{"formula": "ordered NiGe0.25Si0.75", "sg": "R3, no. 146", "case": "Al replacing Ge, 1-in-4 replacement", "xc": "PBE", "electronic DOS in a window of about ±0.4 eV centered on the Fermi energy [states/eV per atom]": 0.368}
{"formula": "Pt5NiGe3Si", "sg": "Amm2", "case": "Sn substituting for Ge (7-fold site), 1 in 9", "xc": "LDA", "electronic DOS in a window of about ±0.4 eV centered on the Fermi energy [states/eV per atom]": 0.390}
{"formula": "ordered Ta0.5Nb0.5N", "sg": "P-6, no. 174", "xc": "r2SCAN", "electronic DOS in a window of about ±0.4 eV centered on the Fermi energy [states/eV per atom]": 0.107}
{"formula": "molybdenum tetraboride", "sg": "Immm, no. 71", "case": "neutral B self-interstitial, supercell of 25 atoms", "xc": "PBEsol", "electronic DOS in a window of about ±0.4 eV centered on the Fermi energy [states/eV per atom]": 0.155}
{"formula": "Ag6InSn", "sg": "P4/mmm, no. 123", "case": "Hg replacing In, 1-in-4 replacement", "xc": "WC", "electronic DOS in a window of about ±0.4 eV centered on the Fermi energy [states/eV per atom]": 0.306}
{"formula": "WC-type tantalum carbide", "xc": "AM05", "electronic DOS in a window of about ±0.4 eV centered on the Fermi energy [states/eV per atom]": 0.737}
{"formula": "ordered Hf0.2Zr0.8N", "sg": "I4/m, no. 87", "case": "Cl replacing N (next to 2 Hf and 4 Zr), 1-in-20 replacement", "xc": "PW91", "electronic DOS in a window of about ±0.4 eV centered on the Fermi energy [states/eV per atom]": 0.348}
{"formula": "cobalt orthosilicate", "sg": "Fd-3m, no. 227", "case": "neutral Si-on-Co antisite, supercell of 28 atoms", "xc": "r2SCAN", "electronic DOS in a window of about ±0.4 eV centered on the Fermi energy [states/eV per atom]": 0.139, "spin polarization ratio near the Fermi energy [%]": -100, "net spin magnetic moment per cell [μB]": 19, "maximum atom-resolved spin moment [μB]": 2.617}
{"formula": "CoGa3", "sg": "P4_2/mnm, no. 136", "xc": "LDA", "electronic DOS in a window of about ±0.4 eV centered on the Fermi energy [states/eV per atom]": 0.409}
{"formula": "Au3CoTh2", "sg": "P-6m2, no. 187", "xc": "PBEsol", "electronic DOS in a window of about ±0.4 eV centered on the Fermi energy [states/eV per atom]": 1.035, "spin polarization ratio near the Fermi energy [%]": -28.32, "maximum atom-resolved spin moment [μB]": 1.103}
{"formula": "HfN3Ti2", "sg": "I4/mmm, no. 139", "xc": "LDA", "electronic DOS in a window of about ±0.4 eV centered on the Fermi energy [states/eV per atom]": 0.387}
{"formula": "ThIr", "sg": "Cmcm", "xc": "r2SCAN", "remark": "doubtful: the average over energy may be far from the value at the Fermi level itself, and can even change the other way", "electronic DOS in a window of about ±0.4 eV centered on the Fermi energy [states/eV per atom]": 0.559}
{"formula": "Al3Pt2", "sg": "P-3m1, no. 164", "case": "neutral Al-on-Pt antisite, supercell of 30 atoms", "xc": "PBEsol", "electronic DOS in a window of about ±0.4 eV centered on the Fermi energy [states/eV per atom]": 0.190}
{"formula": "BaCdFe2O6Sr2", "sg": "Cm, no. 8", "xc": "r2SCAN", "electronic DOS in a window of about ±0.4 eV centered on the Fermi energy [states/eV per atom]": 0.154, "spin polarization ratio near the Fermi energy [%]": -16.84, "maximum atom-resolved spin moment [μB]": 3.501}
{"formula": "ordered Sn0.5Si4.5C", "sg": "Cm, no. 8", "xc": "GFN1-xTB (tight binding)", "electronic DOS in a window of about ±0.4 eV centered on the Fermi energy [states/eV per atom]": 0.322}
{"formula": "rock-salt titanium nitride", "sg": "Fm-3m, no. 225", "case": "neutral N monovacancy, supercell of 32 atoms", "xc": "PBE+rVV10L", "remark": "doubtful: the k-mesh, or the interpolation on it, may be too coarse", "electronic DOS in a window of about ±0.4 eV centered on the Fermi energy [states/eV per atom]": 0.413}
{"formula": "NiPt2Si4Ti", "sg": "Pm, no. 6", "xc": "PBEsol", "electronic DOS in a window of about ±0.4 eV centered on the Fermi energy [states/eV per atom]": 0.542}
{"formula": "CuGaSSe", "sg": "P3m1, no. 156", "case": "As replacing S, doped with 11.1% arsenic", "xc": "PBEsol", "electronic DOS in a window of about ±0.4 eV centered on the Fermi energy [states/eV per atom]": 0.205}
{"formula": "Ge3Ti5", "sg": "P6_3/mcm, no. 193", "case": "neutral interstitial N atom, supercell of 32 atoms", "xc": "PBEsol", "electronic DOS in a window of about ±0.4 eV centered on the Fermi energy [states/eV per atom]": 0.702}
{"formula": "ZrTiNO", "sg": "R3m", "case": "Nb substituting for Ti, 14.3% Nb", "xc": "rSCAN", "electronic DOS in a window of about ±0.4 eV centered on the Fermi energy [states/eV per atom]": 0.376}
{"formula": "Si2TaZr", "sg": "R-3m, no. 166", "case": "neutral interstitial H atom, supercell of 28 atoms", "xc": "PBE", "electronic DOS in a window of about ±0.4 eV centered on the Fermi energy [states/eV per atom]": 0.487}
{"formula": "Ti2Mo2C3Si", "sg": "P63/mmc", "case": "Hf substituting for Mo, 25% Hf", "xc": "WC", "electronic DOS in a window of about ±0.4 eV centered on the Fermi energy [states/eV per atom]": 0.395}
{"formula": "N3Nb2Ta", "sg": "P-6m2, no. 187", "xc": "WC", "electronic DOS in a window of about ±0.4 eV centered on the Fermi energy [states/eV per atom]": 0.108}
{"formula": "ordered Ge1.5Si1.5C", "sg": "Pmm2, no. 25", "xc": "PBEsol", "remark": "doubtful: the average over energy may be far from the value at the Fermi level itself, and can even change the other way", "electronic DOS in a window of about ±0.4 eV centered on the Fermi energy [states/eV per atom]": 0.167}